Simulation summary

HISS gives LaAu4In3 (P4/mmm) a frequency of the lowest Γ-point optical mode (negative values denote imaginary frequencies) of -40.39 1/cm.

DFT-PBEsol gives Hg2Cd2Se3S (Pm, no. 6) a frequency of the lowest Γ-point optical mode (negative values denote imaginary frequencies) of 22.96 1/cm, a spectral reflectance at 589 nm of 28.74 %, an optical constant n at 589 nm of 3.116, an imaginary part of the refractive index at 589 nm of 0.741, an optical constant n at 193 nm of 2.205 and an imaginary part of the refractive index at 193 nm of 1.492.